LDA gives TiO$_2$ in its rutile form ((101)-oriented film fully strained on IrO$_2$, P21/c symmetry, axes of the ideal rutile cell, monodomain at 0 K and fixed strain) (remark: the same calculation in r2SCAN+rVV10 missed its lab check; functionals disagree over twofold along one direction; undoped rutile TiO2 comes out much too soft) a lowest principal static permittivity of 133, a middle principal static permittivity of 202 and a highest principal static permittivity of 266.

GGA-PBEsol predicts that Sc/V co-substituted rutile TiO$_2$ (1 Sc and 1 V per 8 f.u., each replacing one Ti) (energetically most favorable arrangement found, no external stress, P1 space group, axes of the rutile parent cell with a ≤ b, single-domain fixed-cell response at 0 K) (remark: the same calculation in r2SCAN+rVV10 missed its lab check; the cell is polar, so this may be a frozen ferroelectric's response; undoped rutile TiO2 comes out much too soft) has a lowest principal static permittivity of 52.2, a middle principal static permittivity of 65.7 and a highest principal static permittivity of 81.2.

GGA-PBEsol predicts that Ca/Ta co-substituted rutile TiO$_2$ (1 Ca and 2 Ta per 8 f.u., each replacing one Ti) (most stable arrangement identified, unstressed, Cm (No. 8), ideal rutile frame with a ≤ b, mechanically clamped monodomain at 0 K) (remark: the same calculation in r2SCAN+rVV10 missed its lab check; the cell is polar, so this may be a frozen ferroelectric's response; undoped rutile TiO2 comes out much too soft) has a lowest principal static permittivity of 60.6, a middle principal static permittivity of 120 and a highest principal static permittivity of 138.

LDA predicts that SrHfO$_3$ perovskite (1 Sr_Hf + 1 O vacancy per 8 f.u.) (most favorable arrangement found, cell and ions relaxed, space group P1, pseudo-cubic axes with a ≤ b ≤ c, monodomain fixed-strain response at 0 K) (remark: the same calculation in r2SCAN+rVV10 missed its lab check) has a lowest principal static permittivity of 24.8, a middle principal static permittivity of 26.3 and a highest principal static permittivity of 29.5.

LDA predicts that perovskite-type PbTiO$_3$ (single-domain P4mm film, (001) orientation, biaxial strain of -1%, a ≤ b in pseudocubic notation, fixed cell at 0 K) (remark: the same calculation in r2SCAN+rVV10 missed its lab check; functionals disagree over twofold along one direction; functionals give different space groups; the cell is polar, so this may be a frozen ferroelectric's response) has a lowest principal static permittivity of 35.5, a middle principal static permittivity of 319 and a highest principal static permittivity of 319.

GGA-PBEsol gives RP Ca$_2$ZrO$_4$ (stress-free, space group Pbca, the ideal Ruddlesden-Popper cell's axes a ≤ b, single domain at 0 K and fixed strain) a lowest principal static permittivity of 15.7, a middle principal static permittivity of 24.2 and a highest principal static permittivity of 25.1.

GGA-PBEsol predicts that perovskite LaScO3 ((111) film at +2% biaxial strain, space group P21/c, pseudocubic axes a ≤ b ≤ c, single domain at 0 K and fixed strain) (remark: not checked against measurements) has a lowest principal static permittivity of 31.1, a middle principal static permittivity of 33.4 and a highest principal static permittivity of 37.5.

r2SCAN+rVV10 with PBEsol's Born charges and ε∞ predicts that SrTiO$_3$ perovskite (2 Ga_Ti + 1 O vacancy per 8 f.u.) (lowest arrangement found, stress-free, space group Pmm2, pseudocubic axes a ≤ b ≤ c, single domain at 0 K and fixed strain) (remark: this method missed its lab check; a very soft mode makes the permittivity uncertain along one axis; functionals disagree over twofold along one direction; the cell is polar, so this may be a frozen ferroelectric's response; its symmetry isn't settled; omits the quantum motion that keeps real SrTiO3 non-polar) has a lowest principal static permittivity of 132, a lower bound on the middle principal static permittivity of 130 and a highest principal static permittivity of 500.